When Mg2 O6 Si1 Sn1 (C2/m, #12) is calculated with AM05, the calculated band-gap energy is 2.77 eV.
We ran r2SCAN+D3(BJ) on Al2S2ClBr (Cm) (-1.2% biaxial strain in the (010) plane) and found that its calculated lowest direct bandgap is 3.833 eV.
We ran GGA-PBEsol on double perovskite Sr2AlTaO6 (Fm-3m) (-2.4% uniaxial strain along [001]) and found that its minimum optical phonon frequency ω_min at the Γ point (imaginary modes negative) is -75.32 cm-1.
We ran r2SCAN+D3(BJ) on Cu2 P1 S8 Sb1 (C2, #5) and found that its a is 12.32 Å, its cell parameter along the b axis is 8.723 Å, its cell parameter along the c axis is 5.648 Å, its calculated density is 3.019 g cm⁻³, its average nearest-neighbor distance ⟨dNN⟩ is 2.153 Å and its cell angle beta (conventional cell) is 103.6 deg.
We ran GGA-PBEsol on Si2 W1 Zr1 (P21/m, #11) and found that its V/N is 15.6 Å³ per atom.
We ran GGA-PBEsol on beta-Sn (+2% biaxial strain parallel to (110)) and found that its minimum optical phonon frequency ω_min at the Γ point (imaginary modes negative) is 44.72 cm-1.
When Al4 Ni1 Pt2 Rh1 (Cmmm, #65) is calculated with HISS+SOC, the calculated band-gap energy is 0.00 eV.
When Bi1 Li2 O6 Ta1 (R3, #146) is calculated with HSE06, the calculated band-gap energy is 3.27 eV.